α-cristobalite SiO2(101) slab bearing 4.9 single silanols (≡Si-OH) per square nanometer of surface, band of the symmetric C-H stretch of CH2 bonded to C and N (mixed with the symmetric C-H stretch of CH3 bonded to C; 2 modes per cell) at the reacting site after the step O-SiMe3* + SiH2(NEt2)2 → O-SiH2(NEt2)* + SiMe3(NEt2) (earlier: SiMe3(NMe2) binds at O-H and loses NMe2 as HNMe2), 1.6 nm² per periodic cell; GGA-PBEsol (remark: such values missed their lab check in r2SCAN+rVV10; the product may have lower forms); intensity-weighted harmonic frequency ΣI_iω_i/ΣI_i 2951 1/cm
HfO2/SiO2 on Si0.75Ge0.25(001) pseudomorphically strained to Si, Si vacancy (charge 0; 1.7 Å into the Si0.75Ge0.25 from the Si0.75Ge0.25/SiO2 interface at the channel's upper face; nearest its centre are O at 1.2 Å, Si at 2.1 Å and Ge at 2.2 Å) in a stack; PBEsol on HSE06 geometries (remark: atoms' shifts narrowly missed their lab check; one small model of the interface; the alloy is an ordered stand-in; atoms move off their sites); change in Si 2p binding energy on introducing the defect (initial-state model, 2-atom average for the higher-valued of 2 kinds of site 3.9 Å from the defect centre) -0.08 eV; defect-induced ΔE_B(Si 2p) (initial state, averaged over 2 atoms 4.0 Å from the defect center) -0.08 eV
lanthanum and hydrogen co-doped monoclinic Hf0.5Zr0.5O2 (P21/c) with cation-site and anion-site dopant fractions of 6.25% and 3.12% respectively, 0 GPa, Hf15Zr15La2O62H2 quasirandom supercell, single configuration; HSE06 on r2SCAN+rVV10 geometries (remark: not checked against measurements); calculated band gap (counting any defect levels) 5.44 eV
In-Ga-Zn oxide (amorphous, 2:1:2 metal atomic ratio), O atom (bonded to 2 In and 1 Ga; 3.30 Å from the defect) at an O vacancy with one H 2.3 Å away (charge -1; as H on metal; the missing O was bonded to 2 In and 1 Zn; the metals nearest to the vacant site are In at 1.6 Å, In at 1.8 Å, Zn at 2.3 Å, Zn at 2.8 Å and Zn at 3.3 Å); r²SCAN (remark: not checked against measurements; a learned potential made the glass; metals trap two of the electrons, and in HSE06 such forms are almost never as stable as charge +1; without the cell's charged background, about 0.2 eV higher per unit of positive charge; with the core hole its sign may differ); initial-state O 1s core-level shift (CLS) from the mean O binding energy in the defect-free film 0.13 eV; initial-state chemical shift of the O 1s XPS binding energy from the same atom's defect-free value -0.28 eV
the reaction MoO2I2* → MoOI2* + O* on Mo(110) precovered with 10.7 O per nm², 1.12 nm² cell; harmonic transition-state theory on rev-vdW-DF2 (remark: this method missed its lab check on clean surfaces' barriers; the layer has a lower arrangement that the search missed; the barrier may be far too high, as the path may not begin at the reactant's lowest pose; the layer rearranges into a higher form than its reference, and a lower one may exist); log10(reaction probability per collision from the gas) at 300 °C, site blocking by the layer ignored 0.0
clean Rh(111), C atom (in C2H5; bonded to 3 H and C; one of 2 alike) of the adsorbed product of the step ZnEt* → Zn* + Et* (earlier: ZnEt2 dissociates at its bond to Et), coverage 1.01 × 10¹⁴ cm⁻²; r2SCAN+rVV10 (remark: the product may have lower forms); internuclear distance of the carbon-hydrogen bond 1.10 Å; r(C-C) 1.51 Å; vertical offset Δz from the highest non-H atom of the pre-adsorption surface 2.8 Å
free-standing rutile (P42/mnm) GeO2(101) slab with 6 cation layers, 2 adsorbed HF per face in a 2×1 cell (46 Å²); r2SCAN+rVV10 (remark: not checked against measurements; sensitive to the arrangement of H; the k-mesh can miss a band edge); two-surface average ionization energy (IE) 8.16 eV; χ (mean of both faces) 5.75 eV; calculated band gap (counting any surface states) 2.40 eV
cubic NiSi2 (Fm-3m, #225), fluorine interstitial defect, at 1 bar F2, assuming no compound formation; RPBE on rescaled r2SCAN geometries (remark: not checked against measurements); log10 of the fluorine solubility (atoms per host atom) at 100 °C -3.9; log10 of the fluorine solubility (atoms per host atom) at 400 °C -4.1; log10 of the fluorine solubility (atoms per host atom) at 800 °C -4.0
Rh_i in amorphous Na2Si2O5, averaged over the lowest-energy site in each cell; r2SCAN+rVV10 on r2SCAN geometries (remark: not checked against measurements; a learned potential made the glass; inside a band); (+3/+2) CTL above the VBM -0.06 eV
the aqueous cleavage of the Hf-N bond of HfF3-NH2 (a cluster model of the oxidised surface of a nitride of Hf) by HF, 3 further explicit waters, etchant at 1 mol/L, a path on which the metal first binds the new group; ωB97M-V/SMD//B3LYP-D4 (remark: this method missed its lab check; the metal has fewer neighbors than in many solids, so may react far more easily than its film; the metal may hold too few waters; ωB97M-V's barriers on metals are below measured ones); gas-phase electronic contribution to ΔG‡ at 25 °C 75.8 kJ/mol; solvation contribution to the Gibbs free energy of activation (implicit solvent, 25 °C) -35.7 kJ/mol; zero-point energy contribution to the Gibbs free energy of activation at 25 °C -0.3 kJ/mol; thermal enthalpy contribution to the Gibbs free energy of activation at 25 °C -1.6 kJ/mol; -TΔS term in the Gibbs free energy barrier at 25 °C 5.0 kJ/mol
single H atom on free-standing 1H-MoS2 (monolayer), two S vacancies, one per face, at the shortest possible distance, at the landing position; rev-vdW-DF2 on r2SCAN+rVV10 geometries; net spin magnetisation 1 μ_B
wurtzite AlN with substitutional Ti (8.33% of cations) and substitutional C (8.33% of anions), fully relaxed, one Al44Ti4C4N44 SQS, uniform switching through the layered hexagonal (P6_3/mmc) structure; r2SCAN+rVV10; saddle-point volume per cation site 20.07 Å3; c/a ratio at the transition state 1.304; calculated band gap (at the transition state) 1.95 eV
diffusion of the pair of substitutional Cl and a vacancy on Ir sites along the Σ3 (112)[1-10] symmetric tilt grain boundary in CsCl-type IrAl; r²SCAN (remark: not checked against measurements; a lower path may exist); migration barrier along [1-10] 5.14 eV
one O2 molecule on free-standing graphene with a divacancy whose 4 rim atoms are replaced by O; rev-vdW-DF2 on r2SCAN+rVV10 geometries (remark: r2SCAN+rVV10 missed its lab check on the few such cases measured; partly strain, at r2SCAN+rVV10's lattice constant); energy of the penetration transition state with respect to the free gas 3.74 eV; E_a for membrane permeation (from the physisorbed state) 3.91 eV
adsorbed CHCCCHC on Ir(100); rev-vdW-DF2; q_Bader(ads) -0.68 e; ΔWF on adsorption, 1.19 nm² per adsorbate -0.67 eV; highest harmonic wavenumber of the adsorbate 3134 1/cm
monoclinic ZrO2, pair made of an aluminum substitutional on zirconium and a hafnium substitutional on zirconium, charge state 0, total spin 1/2, approximate point group C1; HSE (remark: a lower, rearranged state exists); spin population summed over all Al atoms -0.01 electrons; spin population summed over all Hf atoms 0.00 electrons; spin population summed over all O atoms 1.03 electrons; spin population summed over all Zr atoms -0.03 electrons